compound & system & theory & remark & IR intensity per cell with the field normal to the surface [km/mol] \\
\hline
H-passivated Si(001)-2×1 & band of the rock of BH2 bonded to Ge and Si (mixed with the bend of SiH bonded to three Si; one mode per cell) at the reacting site after the step BH3(g) + H* → BH2* + H2(g) (at a surface Ge atom next to Si), slab model with a cell area of 2.4 nm² & r2SCAN+rVV10 & not checked against measurements; this method's intensities are noisy on Si and Ge, and weak ones by twofold or more; the product may have lower forms & 0.2 \\
α-cristobalite SiO2(101) with 4.9 single silanols per nm² & band of the bend of OH bonded to Hf and Si (mixed with the bend of OH bonded to Si; motion of the slab's own bonds; 2 modes per cell) at the reacting site before the step Hf-O-H* + SiH3(NiPr2) → Hf-O-SiH3* + HNiPr2 (earlier: HfCl4 binds at O-H and loses Cl as HCl, then H2O replaces the grafted group's Cl with OH, releasing HCl (three times)), 1.6 nm² cell & r2SCAN+rVV10 & not checked against measurements & 16 \\